Calculated properties

Compound & Space group & System & Method & κL along a in a single 100 nm grain [W/m·K] & κL along b in a single 100 nm grain [W/m·K] & Lattice thermal conductivity along the c axis within a single 100 nm grain [W/m·K] \\
\hline
SrZrSi2O7 & C2 & at 300 K & r2SCAN meta-GGA & 3.2 & 2.0 & 3.5 \\
MnMg2O4 & P4_122 & at a temperature of 300 K & r²SCAN+U & 11 & 11 & 12 \\
CoGa2S4 & I-42m & at 300 K & r2SCAN meta-GGA & 8.6 & 8.6 & 6.5 \\
Sr5Ge2N6 & C2/c & at a temperature of 300 K & r2SCAN meta-GGA & 1.2 & 0.99 & 1.0 \\
GaCrMoO6 & P42nm & at 600 K & r²SCAN+U & 3.8 & 3.8 & 3.4 \\
Ba4Te3Se & Cmmm & at a temperature of 300 K & r²SCAN+rVV10 & 3.4 & 3.0 & 3.5 \\
Tb3WO9B & P6_3 & at a temperature of 600 K & r2SCAN meta-GGA & 1.5 & 1.5 & 1.8 \\
K2NaAlO3 & Cmme & at 600 K & r2SCAN meta-GGA & 2.7 & 1.4 & 1.4 \\
Cu2AgF6 & C2/m & at a temperature of 300 K & r2SCAN meta-GGA & 2.1 & 2.5 & 1.5 \\
InMgYS4 & Imma & at a temperature of 300 K & r2SCAN meta-GGA & 3.2 & 3.5 & 2.7 \\
InAgGeS4 & I-4 & at a temperature of 300 K & r²SCAN+rVV10 & 1.2 & 1.2 & 1.4 \\
LiTiO(PO4) & Pnma & at 300 K & r2SCAN meta-GGA & 2.6 & 3.5 & 2.4 \\